Computed values

orthorhombic Pd5Co4Fe3 in No. 47 was studied in DFT-PBE, where its volume equals 13.2 Å³ per atom.
Pb4GeCSn2 in Pm was studied in DFT-r2SCAN, where its density of states within about 0.2 eV of the Fermi level equals 0.366 states/eV per atom.
monoclinic Si7Ge4Sn3 in No. 8 was studied in DFT-PBE, where its shortest distance from Sn to its first shell of neighbours equals 2.575 Å and its longest distance from Sn to its first shell of neighbours equals 2.811 Å.
Within TPSS, K2PtH6 in Fm-3m (remark: doubtful) is found to have a hole mass (harmonic mean over directions) of 2.571 m_e.